DFT results

## O vacancy near the o-HfO2(100)/a-SiO2 interface, 0.7 Å into the orthorhombic HfO2 from interface 1, total charge +2, reaction: H in the O vacancy + H on a nearby anion → the vacancy + H2
HISS results
remark: one path at one site in one model; not checked against measurements
forward barrier: 1.25 eV
reverse barrier: 0.28 eV
reaction energy (final less initial state): 0.97 eV

## non-defective Si-O bond near the SiO2-on-4H-SiC interface (polar faces), 1.7 Å into the amorphous SiO2 from interface 1, the Si face, (0001), of 4H-SiC against SiO2, total charge 0, reaction: among the atoms of Si-O + HF, a step that breaks F-H and forms Si-F and O-H
HISS results
remark: one path at one site in one model; a more direct path may be much lower; not checked against measurements
forward barrier: 1.20 eV
reverse barrier: 0.20 eV

## dangling bond of Si3≡Si• type near the Si(001)/SiO2 interface (model 3), 0.8 Å into the Si from interface 2, total charge 0, reaction: Si• + H2O → Si-OH + H
RPBE results
remark: one path at one site in one model; the bonds that change differ from those named; the released atom ends up bonded, not free; an end point may not be fully relaxed; the reactants have a lower arrangement; not checked against measurements
forward barrier: 0.89 eV

## O vacancy in the near-interface region of amorphous HfO2 on a single WS2 layer, 1.6 Å into the amorphous HfO2 from interface 2, total charge +1, reaction: H in the O vacancy → the vacancy + H on a nearby anion
HISS results
remark: one path at one site in one model; may include a change elsewhere in the stack; not checked against measurements
forward barrier: 3.03 eV

## Si DB with Si_2O backbonding near the HfO2/Si(001) interface, 0.6 Å into the Si from interface 2, the lower (001) face of Si against HfO2, total charge 0, reaction: Si-H + H2O → Si-OH + H2
r²SCAN+rVV10 results
remark: one path at one site in one model; not checked against measurements
forward barrier: 1.67 eV
reverse barrier: 2.54 eV
reaction energy (final less initial state): -0.87 eV

## a Ga dangling bond (backed by three N) near the interface of SiO2 on the polar faces of GaN, 0.7 Å into the GaN from interface 1, the Ga face, (0001), of GaN against SiO2, total charge 0, reaction: Ga• + HCl → Ga-Cl + H
RPBE results
remark: one path at one site in one model; the released atom ends up bonded, not free; an end point may not be fully relaxed; more than one step, with one saddle converged; the path dips below its start; not checked against measurements
forward barrier: 0.77 eV

## dangling bond of O3≡Si• type near the SiO2/Si0.75Ge0.25(110) interface (Si0.75Ge0.25 strained to Si), 4.3 Å into the amorphous SiO2 from interface 2, total charge 0, reaction: Si-H + NH3 → Si-NH2 + H2
r²SCAN+rVV10 results
remark: one path at one site in one model; an end point may not be fully relaxed; may include a change elsewhere in the stack; more than one step, with one saddle converged; the path dips below its start; the reactants have a lower arrangement; not checked against measurements
forward barrier: 0.95 eV

## As dangling bond (backed by one Al, one Ga and one In) near the interface of Al2O3 on As-terminated In0.5Ga0.5As(001), 1.0 Å into the In0.5Ga0.5As from interface 2, the lower As-terminated (001) face of In0.5Ga0.5As against Al2O3, total charge 0, reaction: As-H + HCl → As-Cl + H2
r²SCAN results
remark: one path at one site in one model; an end point may not be fully relaxed; the climb out of an intermediate well exceeds this barrier; more than one step, with one saddle converged; not checked against measurements
forward barrier: 0.11 eV